First-principles data

At the HSE level, monoclinic Bi$_{2}$CuO$_{7}$S [C2/c] shows a theoretical band gap of 3.92 eV. According to r2SCAN+U+rVV10, cubic Rb$_{2}$AgCrCl$_{6}$ (rubidium silver chromium chloride) [Fm$\bar{3}$m] has a theoretical band gap of 1.96 eV.